First-principles data

compound & system & functional & remark & result \\
\hline
amorphous SiO2 with 1.4 free OH per nm² & etch step (*O)3Si(OH) + HCl(g) → (*O)2SiCl(OH) + *OH (HCl breaking the Si-O back bond), at the Si that starts bonded to O at 1.62, O at 1.64, O at 1.64 and O at 1.66 Å, whose 1.66 Å bond breaks, 1.45 nm² cell & r2SCAN+rVV10 & one patch of a glass that a learned potential made; one site of one small amorphous model; other bonds change too; the surface is metastable, as it has a lower form; charges from the smooth valence density & total QTAIM charge of the gas-derived atoms at the transition state -0.04 e; total Bader charge Q of the gas-derived atoms in the adsorbed-product structure -0.05 e \\
β-Si3N4(0001) with 6.0 OH and 6.0 NH per nm² & etch step (*N)2(*NH)SiF + H2O(g) → (*N)2SiF(OH)···*NH2 (H2O adding across the Si-N back bond (to *NH)), 1.50 nm² cell & r2SCAN+rVV10 & the surface is metastable, as it has a lower form; charges from the smooth valence density & total QTAIM charge of the gas-derived atoms at the transition state -0.12 e; total Bader charge Q of the gas-derived atoms in the adsorbed-product structure -0.26 e \\
bare amorphous InGaZnO4 & etch step *InF + HF(g) → *InF-F + H (on 1 O) (HF splitting its H-F bond; once the site has reacted with 1 HF), at a site with one In that starts bonded to O at 1.98, O at 2.07, O at 2.15, O at 2.56 and F at 2.09 Å, 1.16 nm² cell & r2SCAN+rVV10 & one patch of a glass that a learned potential made; charges from the smooth valence density & total Bader charge Q of the gas-derived atoms in the adsorbed-product structure -0.05 e \\
bare AlN(10$\bar{1}$0) slab & etch step CH2F2(g) → CH2 (on 1 N) + 2 F (each on 1 Al) (CH2F2 breaking its C-F bond), 0.93 nm² cell & r2SCAN+rVV10 & charges from the smooth valence density & total QTAIM charge of the gas-derived atoms at the transition state -0.23 e; total Bader charge Q of the gas-derived atoms in the adsorbed-product structure -0.73 e \\